Calculated properties

Q: What does HSE give for Be2Nb2O7 [P-1]?
A: The ΔH_f is -2.65 eV/atom.

Task: estimate the r²SCAN result for monoclinic Ca2 F1 Ga2 Ge1 In1 O12 Si2 [P21/m].
Answer: ΔH_f -2.66 eV/atom

Q: What does r²SCAN give for trigonal Ag1 Bi1 P2 Se6 [P312]?
A: The ΔH_f is -0.24 eV/atom.

Task: estimate the r²SCAN result for monoclinic SrPtAs2 (strontium platinum arsenide) [P21/c].
Answer: ΔH_f -0.93 eV/atom

Task: estimate the r2SCAN+U result for cubic TlCu3O2 (thallium copper oxide) [F-43m].
Answer: ΔH_f -0.49 eV/atom

Q: What does r2SCAN+U give for Nb4VO5 [R-3m]?
A: The ΔH_f is -2.22 eV/atom.

Q: What does r2SCAN+U give for monoclinic La1 Mo1 O6 Sr1 Tc1 [P21]?
A: The ΔH_f is -2.71 eV/atom.

Task: estimate the HSE result for tetragonal MgBe2S3 (magnesium beryllium sulfide) [P-4m2].
Answer: ΔH_f -1.25 eV/atom

Task: estimate the r²SCAN result for ScMgNiGa2Al10 [P4mm].
Answer: ΔH_f -0.23 eV/atom

Task: estimate the r²SCAN result for trigonal As1 Cd1 Cl2 Ge1 In1 Se1 [P-3m1].
Answer: ΔH_f -0.77 eV/atom

Task: estimate the rev-vdW-DF2 result for triclinic B9 C2 N9 [P1].
Answer: ΔH_f -1.16 eV/atom

Q: What does r²SCAN give for cubic Os2VSi (osmium vanadium silicide) [Fm-3m]?
A: The ΔH_f is -0.42 eV/atom.